First-principles data

We ran r²SCAN on HfPdGa (P-62m, no. 189) and found that its modulus of rigidity (G) is 70 GPa and its elastic modulus (E) is 184 GPa.
We ran r²SCAN+rVV10 on Br2O5 (P2_1/c, no. 14) and found that its calculated direct band gap is 2.80 eV.
We ran r²SCAN+rVV10 on K4Zr3Sn2S10 (C2, no. 5) and found that its magnetic moment is 0.0 μB per atom.
When NiFe2F6 (C2/m, no. 12) is calculated with r²SCAN+U, the density is 4.24 g/cm3 and the E_compound − E_competing phases is 48 meV atom⁻¹.
We ran GGA-PBE on Lu6VSb2 (P-62m) and found that its density is 9.51 g/cm3, its E_compound − E_competing phases is 32 meV atom⁻¹, its cohesive energy is 4.42 eV atom⁻¹ and its total DOS at the Fermi energy is 0.89 per eV per atom.
When 2H-BaNiO3 (P6_3/mmc, no. 194) is calculated with r²SCAN, the formation energy per atom is -2.0 eV atom⁻¹.
When PtAs2 (Pa-3) is calculated with r²SCAN, the density is 10.56 g/cm3, the E_compound − E_competing phases is -328 meV atom⁻¹ and the cohesive energy is 4.40 eV atom⁻¹. Experiment gives PtAs2 (Pa-3) a density of 10.58 g/cm³ (pyrite).
We ran GGA-PBE on MnC2O5 (Fdd2, no. 43) and found that its largest site-resolved magnetic moment is 3.93 Bohr magnetons, its magnetization is 0.00 T and its E(lowest non-FM order) − E(FM) is -17 meV per magnetic atom.